Computed values

Calculations on InGaSe2 [R3m, rhombohedral] with GGA-PBE (remark: doubtful: it includes the strain energy of another functional's geometry) yield an E_f of -0.53 eV/atom.